InB3N4 (No. 25) was studied in rev-vdW-DF2, where its volume equals 10.7 Å³ per atom.
Ir4Cd (No. 166) was studied in PET-OMat-S (machine-learned potential), where its volume equals 15.4 Å³ per atom.